First-principles data

crystal, symmetry, system, functional, remark, spin polarization P close to the Fermi level [%]
BiFeO3, R3c, spins ferromagnetic, GGA-PBEsol, doubtful, -48.78